Calculated properties

(22-43) twin boundary in WC-type WC by r2SCAN + Landauer transport (remark: this method missed its lab check on pure metals' clean boundaries) => ASR (area-specific resistance) 8.94 fΩ m², mean probability of electron backscattering at the interface 71.0 %, areal Landauer conductance 0.07941 ×10¹⁵ S/m²
AlH(CH2)(CH3) + H2 abstraction channel of the gas-phase H + AlH(CH3)2 reaction by CCSD(T)//ωB97X-D3(BJ) (remark: the same calculation in ωB97M-V missed its lab check on activation energies) => doublet TS enthalpy relative to isolated reactants (T = 298 K) 28.9 kJ mol⁻¹
the reaction AlH* → Al* + H* on Co(0001) by rev-vdW-DF2 (remark: the saddle is mainly another motion than the bond's breaking) => Al-H bond length in the transition state (breaking bond) 1.64 angstrom, ν‡ (magnitude of the imaginary frequency, fixed slab) 618 cm^-1, q_Bader(ads) at the TS 0.78 e, ZPE correction to the forward barrier -0.04 eV
GaN, Pt interstitial, total magnetization (μB): 0 for q = +2, 1 for q = +1 by HSE06 + one-dimensional multiphonon theory (remark: such values missed their lab check badly, and real capture can be far faster) => direct multiphonon-emission cross section for valence-band hole capture at room temperature, q = +1 8.3e-18 cm², direct multiphonon-emission cross section for valence-band hole capture at 150 K, q = +1 6.7e-19 cm², direct multiphonon-emission cross section for valence-band hole capture at 450 K, q = +1 2.3e-17 cm², hole trapping coefficient at room temperature via direct multiphonon emission, trap charge state +1 prior to capture 8.3e-11 cm³/s, activation energy of the hole capture cross section near 300 K for charge state +1 0.08 eV
L12 LaSn3 in Pm-3m, r2SCAN structure by DFT-r2SCAN => ballistic-limit conductance per cross-sectional area, current crossing the (001) plane 0.794 ×10¹⁵ S/m², ballistic-limit conductance per cross-sectional area, current crossing the (110) plane 0.775 ×10¹⁵ S/m², ballistic-limit conductance per cross-sectional area, current crossing the (111) plane 0.771 ×10¹⁵ S/m²
β-Si3N4(0001) with 6.0 NH2 and 6.0 NH per nm², etch step (*N)SiF3 + H2O(g) → *NH + SiF3(OH)(g) (H2O breaking the last Si-N back bond; once the site has reacted with 2 HF; the site also has a dative bond), 1.50 nm² cell by ωB97M-V//r2SCAN+rVV10 with a CCSD(T) cluster correction (remark: r2SCAN+rVV10 missed its lab check on barriers; the reference surface relaxed to a lower form) => forward activation barrier starting from the adsorbed reactant 1.25 eV, TS energy relative to separated reactants 0.74 eV, barrier for the reverse step, starting from the adsorbed products 1.73 eV
aqueous conversion of [HfCl3(H2O)5]⁺ (dodecahedral, singlet) to [HfCl3(H2O)4]⁺ (pentagonal bipyramidal, singlet), balanced with H2O(l) by PBE0-D3(BJ)/SMD//B3LYP-D4 with no outer waters (remark: not checked against measurements) => standard free energy change ΔG° at 25 °C -21.1 kJ mol⁻¹
H2_ads → 2 H_ads on Ru(10-15) (C2H5 precoverage = 5.9 nm⁻²), supercell area of 1.35 nm² by rev-vdW-DF2 (remark: not checked against measurements; the layer rearranges into a lower form than its reference; it may split as it lands; the search may have missed a lower arrangement of the layer) => ΔE of reaction with adsorbates at infinite separation -0.90 eV
4-atom copper nucleus on the clean MgO(100) surface, no chemical reaction with the support by rev-vdW-DF2 (remark: the same calculation in r2SCAN+rVV10 missed its lab check; the flat form isn't level) => energy of the heaped or upright form less the flat-lying form -0.16 eV
gas-phase dissociative ionization e⁻ + Ni(CO)2(PMe3) → Ni(CO)2 + PMe3⁺ + 2 e⁻ by ωB97M-V//ωB97X-D3(BJ) (remark: not checked against measurements) => thermochemical onset at 0 K 9.26 eV
amorphous InGaZnO4 of low density (5.24 g/cm³), O atom (bonded to 1 Ga and 2 Zn; 3.22 Å from the defect) at an O vacancy holding one H (charge -1; as H on metal; the missing O was bonded to 1 In, 1 Ga and 1 Zn; nearest metals In at 1.5 Å, Ga at 1.7 Å, Zn at 1.9 Å, Zn at 3.4 Å and Zn at 3.4 Å) by DFT-r2SCAN (remark: not checked against measurements; a learned potential made the glass; metals trap two of the electrons, and in HSE06 such forms are almost never as stable as charge +1; without the cell's charged background, about 0.2 eV higher per unit of positive charge; with the core hole its sign may differ) => initial-state O 1s binding energy relative to the average for oxygen in the defect-free film -0.46 eV, change in the atom's initial-state O 1s binding energy on introducing the defect -0.09 eV
amorphous Al2O3 with no terminating surface groups, reaction MoOCl4 → MoOCl3* + Cl*, 1.11 nm² supercell, gas pressure 10 Pa by transition-state theory on optB88-vdW//r2SCAN+rVV10 (remark: r2SCAN+rVV10 missed its lab check on sticking probabilities; one patch of a glass that a learned potential made; the adsorbed molecule has a nearly broken bond) => log10(net TOF / s⁻¹) at 150 °C, without competing reactions 3.2, log10(net TOF / s⁻¹) at 250 °C, without competing reactions 4.1, log10(net TOF / s⁻¹) at 350 °C, without competing reactions 4.1, log10(net TOF / s⁻¹) at 450 °C, without competing reactions 4.1